PBEsol gives the (010) surface of Cd4HgSe2Te3 (R3m) (4.5 Å film) an ionization energy of 5.41 eV. LDA gives the (010) surface of monoclinic HgSbTeI (Cm) (10.6 Å film) an ionization energy of 5.10 eV. HSE06 predicts that the (010) surface of orthorhombic ZrNiGe (Pnma) (3.9 Å film) has an ionization energy of 4.52 eV. r2SCAN predicts that the (100) surface of tetragonal Cs₂VF₄ (I4/mmm) (8.5 Å film) (remark: not the ground state) has an ionization energy of 1.41 eV.